First-principles data

According to transition-state theory on optB88-vdW//r²SCAN+rVV10, the reaction N-H* + Ru(tmm)(CO)3 → N-Ru(CO)3(tmm·H)* (Ru(tmm)(CO)3 = tricarbonyl(trimethylenemethane)ruthenium) on (2×1)-reconstructed Si(100) with each dimer capped by one NH2 and one H (NH2 groups all on the same side of the row) (1.18 nm² surface unit cell, gas-phase pressure of 10 Pa) (remark: r2SCAN+rVV10 missed its lab check on sticking probabilities; the saddle may be that of another motion; with estimated vibrations) has an Arrhenius activation energy of the reaction from the adsorbed state at 250 °C of 0.99 eV, a base-10 logarithm of the unimolecular rate constant from the adsorbed state in s⁻¹ at 250 °C of 2.2, a log10 of the reverse rate constant in s⁻¹ at 250 °C of 7.5 and a log10 of the site-normalised forward rate (s⁻¹) at 250 °C, reverse step neglected of -5.6. According to transition-state theory on rev-vdW-DF2//r²SCAN+rVV10, the reaction RuO4 → RuO3* + O* on bare Ru(10-10) (0.92 nm² cell, gas at 10 Pa) (remark: this method missed its lab check on sticking probabilities; a bond of the adsorbed molecule is much longer than in the gas; a higher saddle may lie on the way; its electronic state is in doubt; other bonds change too; r2SCAN+rVV10's magnetism here may be an artefact) has an Arrhenius activation energy of the reaction from the adsorbed state at 250 °C of 0.54 eV, a base-10 logarithm of the unimolecular rate constant from the adsorbed state in s⁻¹ at 250 °C of 7.9 and a log10 of the site-normalised forward rate (s⁻¹) at 250 °C, reverse step neglected of 4.3.